Computed values

Task: estimate the r²SCAN result for the (001) surface of monoclinic MgBe3SiN4 in P2_1/m, #11.
Answer: ionization potential (IP) 4.71 eV

Task: estimate the r²SCAN result for the (01-12) surface of Y4O5Te in P-3m1.
Answer: ionization potential (IP) 3.23 eV

Q: What does r²SCAN give for the (112) surface of tetragonal Rb2ScAl9C2Se12 in P-4m2, #115?
A: The ionization potential (IP) is 5.74 eV.

Task: estimate the r²SCAN result for the (11-1) surface of Li4Ca3Si2N6 in P-1.
Answer: ionization potential (IP) 3.29 eV